DFT results

tetragonal KAgC₂ [P4₂/mmc] by PBEsol => ΔEf 0.5 eV/atom
cubic Cs₂RbAgF₆ [Fm-3m] by optB88-vdW => ΔEf -2.3 eV/atom
Ni2BiSbO8 [Imm2] by LDA (remark: doubtful: it includes the strain energy of another functional's geometry) => ΔEf -1.0 eV/atom
In4PAs2Sb [I-4] by PBEsol => ΔEf -0.1 eV/atom
monoclinic Nb₂V₂Pt [Pm], Pm ordering, 52% unlike pairs by PET-MAD-S 1.6 (machine-learned potential) => ΔEf -0.2 eV/atom
tetragonal CoNi₃ [I4/mmm] by HSE06 (remark: doubtful: it includes the strain energy of another functional's geometry) => ΔEf -0.1 eV/atom
PdAuAg2Sn6 [P2] by PBEsol => ΔEf -0.1 eV/atom
rhombohedral Y₂RuCo₃ [R-3m] by PBEsol => ΔEf -0.2 eV/atom
orthorhombic Sr₂CdAsSb [Cmc2₁] by PET-OMat-S (machine-learned potential) => ΔEf -0.9 eV/atom
monoclinic Ga₃AlN₃As [Pm] by HSE06 (remark: doubtful: it includes the strain energy of another functional's geometry) => ΔEf -0.5 eV/atom
TiMoReTe6 [Cm] by r2SCAN+rVV10 => ΔEf -0.3 eV/atom
Ba2BiNbO6 [C2/m] by r2SCAN => ΔEf -2.7 eV/atom
tetragonal RbMg₄Bi₃ [P4/mmm] by HSE06 => ΔEf -0.5 eV/atom
monoclinic W₂Ta₂C₃ [C2/m] by HSE06 => ΔEf -0.4 eV/atom
Na5HCl4 [I4/mmm] by PET-MAD-S 1.6 (machine-learned potential) => ΔEf -1.7 eV/atom
hexagonal SrCuSn [P6₃/mmc] by r2SCAN => ΔEf -0.4 eV/atom
rhombohedral HgCd₄S₂Te₃ [R3m] by PBEsol => ΔEf -0.4 eV/atom
Zr4RuCo [I422] by PBEsol => ΔEf -0.3 eV/atom
TaRh [P4/mmm] by WC (remark: doubtful: it includes the strain energy of another functional's geometry) => ΔEf -0.5 eV/atom
cubic TiOsFeAl [F-43m] by PET-OMat-S (machine-learned potential) => ΔEf -0.5 eV/atom
rhombohedral Mo₂Cr₃Fe [R-3m] by optPBE-vdW (remark: doubtful: it includes the strain energy of another functional's geometry) => ΔEf 0.1 eV/atom
orthorhombic Ta₂O₅ [Cmmm], initial space group P2/m by PBEsol => ΔEf -2.9 eV/atom [experiment: Ta2O5 (β, orthorhombic): formation enthalpy -2047.3 kJ/mol]
rhombohedral HfPd₄In₃ [R-3m] by r2SCAN => ΔEf -0.6 eV/atom
tetragonal Ni₅CuP [P4/mmm] by PBEsol => ΔEf -0.2 eV/atom
K2RuI6 [Fm-3m] by r2SCAN => ΔEf -0.9 eV/atom
tetragonal Mn₂Hf₂CSi₂ [I4/mmm] by PBEsol => ΔEf -0.7 eV/atom
rhombohedral Cd₂Zn₃S₃Se₂ [R-3m] by vdW-DF (remark: doubtful: it includes the strain energy of another functional's geometry) => ΔEf -0.6 eV/atom
orthorhombic LaIrGa₂ [Cmcm] by PET-OMat-S (machine-learned potential) => ΔEf -0.7 eV/atom
SrCo2NiF8 [P2/m] by HSE06 (remark: not the ground state; doubtful: it includes the strain energy of another functional's geometry) => ΔEf -2.9 eV/atom
monoclinic C₇H₅As [Pc] by r2SCAN (remark: doubtful: it includes the strain energy of another functional's geometry) => ΔEf 0.2 eV/atom
monoclinic InAl₃As₄ [P2/c] by PBEsol => ΔEf -0.2 eV/atom
orthorhombic Sr₄O₂TeSe [Amm2] by LDA (remark: doubtful: it includes the strain energy of another functional's geometry) => ΔEf -2.4 eV/atom